* amorphous InGaZnO4 of low density (5.24 g/cm³), O atom (bonded to 2 In, 1 Ga and 1 Zn; 3.86 Å from the defect) at interstitial H (charge -1; as a hydroxyl; nearest metals Zn at 2.5 Å, Ga at 2.7 Å, In at 2.9 Å, Ga at 3.3 Å and Ga at 3.6 Å): HSE06 on r²SCAN geometries (remark: such values missed their lab check; a learned potential made the glass; metals trap two of the electrons, and in HSE06 such forms are almost never as stable as charge +1; includes a lasting rearrangement of the glass) quadrupole coupling C_Q of ¹⁷O -3.31 MHz